Simulation summary

At the OFR2 level, Al2Ir (C2/m) (on the lattice of Al2Cu) shows an electronic density of states near the Fermi level (within about 0.2 eV) of 0.373 states/eV per atom.

At the rev-vdW-DF2 level, Bi2Ni (C2/m) (under uniaxial strain of +2.4% in the [001] direction) shows an electronic density of states near the Fermi level (within about 0.2 eV) of 0.526 states/eV per atom, an elastic strain energy of 2.681 meV atom⁻¹ and a longitudinal stress in uniaxial tension (+) or compression (−) of 1.202 GPa.

According to r2SCAN+rVV10, SnAgPd2 (Fm-3m) has an electronic density of states near the Fermi level (within about 0.2 eV) of 0.356 states/eV per atom and a Fermi velocity averaged over the Fermi surface of 10.11 10⁵ m/s.

At the r2SCAN-L level, In2SnPd (Cmmm) shows an electronic density of states near the Fermi level (within about 0.2 eV) of 0.546 states/eV per atom and a Fermi velocity averaged over the Fermi surface of 7.344 10⁵ m/s.

At the r2SCAN level, SnInAu (P4/nmm) shows an electronic density of states near the Fermi level (within about 0.2 eV) of 0.351 states/eV per atom, a direction-averaged ωp of 7.688 eV, a ħω_p,ab of 8.251 eV, a free-carrier plasma energy in the c direction of 6.416 eV, a mean ρ0 × λ over crystal directions of 10.78 10⁻¹⁶ Ω m² and a basal-plane resistivity scaling figure of merit (ρ0λ) of 9.707 10⁻¹⁶ Ω m².

At the PBEsol+SOC level, Au5Pd (Cmmm) shows an electronic density of states near the Fermi level (within about 0.2 eV) of 0.337 states/eV per atom.

According to HSE06, ZnPtSr2 (R3m) has an electronic density of states near the Fermi level (within about 0.2 eV) of 0.539 states/eV per atom and a Fermi velocity averaged over the Fermi surface of 4.879 10⁵ m/s.

At the LDA level, Ag shows an electronic density of states near the Fermi level (within about 0.2 eV) of 0.255 states/eV per atom, a Fermi velocity averaged over the Fermi surface of 14.39 10⁵ m/s, a direction-averaged ωp of 9.368 eV and a mean ρ0 × λ over crystal directions of 8.159 10⁻¹⁶ Ω m². As measured, it has a plasma energy of 9.02 eV (Drude fit to optical data).

According to LDA, Pt4MoV (Pmmm) has an electronic density of states near the Fermi level (within about 0.2 eV) of 0.667 states/eV per atom.

At the r2SCAN level, Si4C3Ge (Pmm2) ((001) biaxial strain, ε = +2%) shows an electronic density of states near the Fermi level (within about 0.2 eV) of 0.090 states/eV per atom and a mean in-plane normal stress in the tension-positive convention of 5.161 GPa.

At the r2SCAN+SOC level, SrMgZnGa2 (I-4m2) (+1.5% biaxial strain in the (110) plane) shows an electronic density of states near the Fermi level (within about 0.2 eV) of 0.414 states/eV per atom, an elastic strain energy of 3.098 meV atom⁻¹ and a mean in-plane normal stress in the tension-positive convention of 1.487 GPa.

At the PBEsol level, AgInAs2 (P2/m) shows an electronic density of states near the Fermi level (within about 0.2 eV) of 0.370 states/eV per atom, a direction-averaged ωp of 6.006 eV and a mean ρ0 × λ over crystal directions of 12.66 10⁻¹⁶ Ω m².

According to r2SCAN, PbSiGe6 (I-4) has an electronic density of states near the Fermi level (within about 0.2 eV) of 0.010 states/eV per atom.

At the r2SCAN level, BiCd4TeSBr (I-4m2) (same cell size and shape as Ca4BiTeSBr) shows an electronic density of states near the Fermi level (within about 0.2 eV) of 0.266 states/eV per atom.

At the r2SCAN level, Sc4AlGaN2 (P-6m2) shows an electronic density of states near the Fermi level (within about 0.2 eV) of 0.522 states/eV per atom.

According to r2SCAN, In2Cu (P4/nmm) (remark: doubtful) has an electronic density of states near the Fermi level (within about 0.2 eV) of 0.357 states/eV per atom.

At the vdW-DF3-opt2 level, Ti3C2 (P-3m1) shows an electronic density of states near the Fermi level (within about 0.2 eV) of 0.648 states/eV per atom.

At the r2SCAN-L level, CaTi2Ir2 (I4/mmm) shows an electronic density of states near the Fermi level (within about 0.2 eV) of 0.837 states/eV per atom.

According to SG4, CaMgZn2In (I-4m2) has an electronic density of states near the Fermi level (within about 0.2 eV) of 0.479 states/eV per atom.

According to HSE06, ZrCd3 (P4/mmm) has an electronic density of states near the Fermi level (within about 0.2 eV) of 0.424 states/eV per atom and a Fermi velocity averaged over the Fermi surface of 7.169 10⁵ m/s.

According to HISS, Zn2CuAg (I4/mmm) has an electronic density of states near the Fermi level (within about 0.2 eV) of 0.206 states/eV per atom and a Fermi velocity averaged over the Fermi surface of 16.53 10⁵ m/s.

At the TM level, Zn2PtHf (F-43m) shows an electronic density of states near the Fermi level (within about 0.2 eV) of 0.381 states/eV per atom and a Fermi velocity averaged over the Fermi surface of 4.220 10⁵ m/s.

According to HSE06, Cu4AlTa (F-43m) has an electronic density of states near the Fermi level (within about 0.2 eV) of 0.690 states/eV per atom, a Voigt–Reuss–Hill shear modulus of 46.60 GPa, a Young's modulus (Voigt–Reuss–Hill average) of 127.0 GPa, a C11 of 193.4 GPa, a C12 of 135.6 GPa and a C44 of 64.17 GPa.

According to AM05, Cu2Ni2AsP (P4mm) has an electronic density of states near the Fermi level (within about 0.2 eV) of 0.652 states/eV per atom.